TiTa2C2 (space group C2/c), (110) surface, 8.8 Å film by DFT-HSE06 (remark: doubtful: it includes the strain energy of another functional's geometry) => γ_surf 3.57 J/m²
NbSn2 (1 0 0) (space group No. 140), 10.3 Å thick film by DFT (LDA) (remark: doubtful: it includes the strain energy of another functional's geometry) => γ_surf 1.81 J/m²